Computed values

In-Ga-O in the amorphous phase (In:Ga at. ratio 1:5), Ga atom (neighbours O at 1.81, 1.87, 1.88 and 1.89 Å; nearest metal Ga at 2.95 Å; 4.23 Å from the defect) at an O vacancy holding one H (charge 0; as H on metal; the missing O was bonded to 3 Ga; nearest metals Ga at 1.8 Å, Ga at 2.1 Å, Ga at 2.1 Å, In at 3.2 Å and Ga at 3.4 Å) | HSE06 on r²SCAN geometries (remark: not checked against measurements; a learned potential made the glass; it may ionize in a larger cell; this method's Ga and In couplings were 30 to 70% too small in two measured radicals; the isotropic part lacks core polarization; this form is never the stable one in HSE06) | a<sub>iso</sub> for ⁶⁹Ga 87.0 MHz | smallest-magnitude principal value of the ⁶⁹Ga hyperfine tensor 85.0 MHz | intermediate-magnitude principal component of the gallium-69 hyperfine interaction 85.0 MHz | largest-magnitude ⁶⁹Ga A-tensor principal component 92.0 MHz
amorphous InGaZnO<sub>4</sub> quenched at 270 K/ps, Ga atom (neighbours O at 1.86, 1.87, 1.88 and 1.89 Å; nearest metal Ga at 3.10 Å; 4.35 Å from the defect) at an O vacancy with one H 3.7 Å away (charge 0; as H on metal; the missing O was bonded to 2 In and 1 Ga; the metals nearest to the vacant site are In at 2.0 Å, Zn at 2.2 Å, Zn at 2.6 Å, Zn at 2.7 Å and Ga at 2.9 Å) | HSE06 on r²SCAN geometries (remark: not checked against measurements; a learned potential made the glass; it may ionize in a larger cell; this method's Ga and In couplings were 30 to 70% too small in two measured radicals; the isotropic part lacks core polarization) | a<sub>iso</sub> for ⁶⁹Ga 43.9 MHz | smallest-magnitude principal value of the ⁶⁹Ga hyperfine tensor 42.5 MHz | intermediate-magnitude principal component of the gallium-69 hyperfine interaction 42.8 MHz | largest-magnitude ⁶⁹Ga A-tensor principal component 46.2 MHz
Ga-Zn-O in the amorphous phase (Ga:Zn at. ratio 1:2), Ga atom (neighbours O at 1.88, 1.95, 1.97 and 2.05 Å; nearest metal Zn at 2.76 Å; 2.64 Å from the defect) with the most spin in its sphere at an O vacancy holding one H (charge 0; as H on metal; the missing O was bonded to 2 Ga and 1 Zn; nearest metals Zn at 1.6 Å, Ga at 2.0 Å, Ga at 2.6 Å, Ga at 3.2 Å and Zn at 3.2 Å) | LAK on r²SCAN geometries (remark: not checked against measurements; a learned potential made the glass; it may ionize in a larger cell; the isotropic part lacks core polarization; this form is never the stable one in HSE06) | a<sub>iso</sub> for ⁶⁹Ga 1806 MHz | smallest-magnitude principal value of the ⁶⁹Ga hyperfine tensor 1743 MHz | intermediate-magnitude principal component of the gallium-69 hyperfine interaction 1747 MHz | largest-magnitude ⁶⁹Ga A-tensor principal component 1927 MHz
amorphous In-Ga-Zn oxide (In:Ga:Zn = 1:2:1), Ga atom (neighbours O at 1.84, 1.89, 1.94, 2.04 and 2.04 Å; nearest metal Zn at 2.83 Å; 4.02 Å from the defect) at an O vacancy with one H 2.0 Å away (charge 0; as H on metal; the missing O was bonded to 2 Ga and 1 Zn; the metals nearest to the vacant site are Ga at 1.6 Å, Zn at 2.1 Å, Ga at 2.3 Å, Ga at 3.1 Å and Zn at 3.1 Å) | HSE06 on r²SCAN geometries (remark: not checked against measurements; a learned potential made the glass; this method's Ga and In couplings were 30 to 70% too small in two measured radicals; the isotropic part lacks core polarization; this form is never the stable one in HSE06) | a<sub>iso</sub> for ⁶⁹Ga 24.7 MHz | smallest-magnitude principal value of the ⁶⁹Ga hyperfine tensor 22.6 MHz | intermediate-magnitude principal component of the gallium-69 hyperfine interaction 23.1 MHz | largest-magnitude ⁶⁹Ga A-tensor principal component 28.4 MHz
amorphous In-Ga-Zn-O (In:Ga:Zn = 2:3:1), Ga atom (neighbours O at 1.86, 1.86 and 1.88 Å; nearest metal Ga at 2.82 Å; 1.63 Å from the defect) with the most spin in its sphere at an O vacancy with one H 2.3 Å away (charge 0; as H on metal; the missing O was bonded to 2 Ga and 1 Zn; the metals nearest to the vacant site are Ga at 1.6 Å, Zn at 2.6 Å, Ga at 2.9 Å, Zn at 3.4 Å and Ga at 3.4 Å) | LAK on r²SCAN geometries (remark: not checked against measurements; a learned potential made the glass; the isotropic part lacks core polarization; this form is never the stable one in HSE06) | a<sub>iso</sub> for ⁶⁹Ga 3523 MHz | smallest-magnitude principal value of the ⁶⁹Ga hyperfine tensor 3438 MHz | intermediate-magnitude principal component of the gallium-69 hyperfine interaction 3441 MHz | largest-magnitude ⁶⁹Ga A-tensor principal component 3691 MHz
Ga-Zn-O in the amorphous phase (Ga:Zn at. ratio 5:1), Ga atom (neighbours O at 1.84, 1.85, 1.88 and 1.90 Å; nearest metal Ga at 3.08 Å; 4.25 Å from the defect) at an O vacancy holding one H (charge 0; as H on metal; the missing O was bonded to 2 Ga and 2 Zn; nearest metals Zn at 1.8 Å, Ga at 1.9 Å, Ga at 2.0 Å, Zn at 2.2 Å and Ga at 3.3 Å) | r²SCAN (remark: not checked against measurements; a learned potential made the glass; it may ionize in a larger cell; this method's Ga and In couplings were 30 to 70% too small in two measured radicals; the isotropic part lacks core polarization; this form is never the stable one in HSE06) | a<sub>iso</sub> for ⁶⁹Ga 121 MHz | smallest-magnitude principal value of the ⁶⁹Ga hyperfine tensor 118 MHz | intermediate-magnitude principal component of the gallium-69 hyperfine interaction 119 MHz | largest-magnitude ⁶⁹Ga A-tensor principal component 125 MHz
In-Ga-O in the amorphous phase (In:Ga at. ratio 1:1), Ga atom (neighbours O at 1.84, 1.86 and 1.92 Å; H at 1.57 Å; nearest metal Ga at 3.25 Å; 1.57 Å from the defect) at an O vacancy holding one H (charge 0; as H on metal; the missing O was bonded to 3 In and 1 Ga; nearest metals Ga at 2.1 Å, In at 2.5 Å, In at 2.7 Å, In at 3.2 Å and In at 3.2 Å) | LAK on r²SCAN geometries (remark: not checked against measurements; a learned potential made the glass; the isotropic part lacks core polarization; this form is never the stable one in HSE06) | a<sub>iso</sub> for ⁶⁹Ga 123 MHz | smallest-magnitude principal value of the ⁶⁹Ga hyperfine tensor 115 MHz | intermediate-magnitude principal component of the gallium-69 hyperfine interaction 116 MHz | largest-magnitude ⁶⁹Ga A-tensor principal component 137 MHz
amorphous In-Ga-Zn-O (In:Ga:Zn = 1:3:2), Ga atom (neighbours O at 1.88, 1.88 and 1.90 Å; nearest metal Zn at 2.98 Å; 2.13 Å from the defect) with the most spin in its sphere at an O vacancy holding one H (charge 0; as H on metal; the missing O was bonded to 2 Ga and 1 Zn; nearest metals Ga at 2.0 Å, Zn at 2.0 Å, Ga at 2.1 Å, Ga at 3.4 Å and Zn at 3.9 Å) | HSE06 on r²SCAN geometries (remark: not checked against measurements; a learned potential made the glass; this method's Ga and In couplings were 30 to 70% too small in two measured radicals; the isotropic part lacks core polarization; this form is never the stable one in HSE06) | a<sub>iso</sub> for ⁶⁹Ga 3988 MHz | smallest-magnitude principal value of the ⁶⁹Ga hyperfine tensor 3899 MHz | intermediate-magnitude principal component of the gallium-69 hyperfine interaction 3900 MHz | largest-magnitude ⁶⁹Ga A-tensor principal component 4165 MHz
In-Ga-O in the amorphous phase (In:Ga at. ratio 1:2), Ga atom (neighbours O at 1.83, 1.84, 1.85 and 1.89 Å; nearest metal Ga at 3.03 Å; 5.36 Å from the defect) at an O vacancy holding one H (charge 0; as H on metal; the missing O was bonded to 1 In and 3 Ga; nearest metals Ga at 1.4 Å, Ga at 2.2 Å, In at 2.3 Å, Ga at 2.7 Å and Ga at 3.3 Å) | HSE06 on r²SCAN geometries (remark: not checked against measurements; a learned potential made the glass; it may ionize in a larger cell; this method's Ga and In couplings were 30 to 70% too small in two measured radicals; the isotropic part lacks core polarization; this form is never the stable one in HSE06) | a<sub>iso</sub> for ⁶⁹Ga 103 MHz | smallest-magnitude principal value of the ⁶⁹Ga hyperfine tensor 100 MHz | intermediate-magnitude principal component of the gallium-69 hyperfine interaction 100 MHz | largest-magnitude ⁶⁹Ga A-tensor principal component 109 MHz